When an In atom (bonded to 5 O at 2.06 to 2.40 Å) in amorphous InGaZnO4 of low density (4.75 g/cm³) (defect-free, quenched sample 5) is calculated with r2SCAN with semicore states (remark: such values missed their lab check, which had only other elements; a learned potential made the glass), the ¹¹⁵In C_Q is 179 MHz.